Computed values

Crystal & Symmetry & Case & Theory & Remark & Result \\
\hline
C2 Si1 Ta1(11$\bar{2}$0) surface & R3m & 8.0 Å thick layer & r²SCAN & - & density of states within about 0.2 eV of the Fermi level 0.221 states/eV per atom \\
hafnium titanate & - & slab cut parallel to the (001) plane, slab thickness of about 7 Å, surface indexed in the ordered cell & GGA-PBEsol & - & electron affinity 4.14 eV \\
CuPt-ordered In$_2$AsSb & - & - & RPBE & - & volume 34.7 Å³/atom \\
VSi & Amm2 & (010) surface, 9.0 Å film & CHGNet 0.3.0 (machine-learned potential) & doubtful & surface energy 1.66 J/m2 \\
Ir2 Pd1 & I4/mmm & In replacing Pd (In$_{\mathrm{Pd}}$), 20% In-doped, under -0.8% (001) epitaxial strain & rev-vdW-DF2 & - & density of states within about 0.4 eV of the Fermi level 1.076 states/eV per atom \\
As1 In3 Sb2(010) surface & Imm2 & 20.3 Å thick layer & GGA-PBEsol & doubtful: the gap is so narrow that the bands may be crossed or inverted & computed smallest direct gap 0.112 eV \\
BaMg2Bi2 & P-3m1 & Te substituting for Bi, 1 in 12 & r²SCAN & - & computed widest gap near the Fermi level 1.101 eV; computed gap between filled and empty levels 0.000 eV \\
Ga1 In1 Te5 & I$\bar{4}$ & - & GGA-PBEsol & doubtful & static permittivity 25.8 \\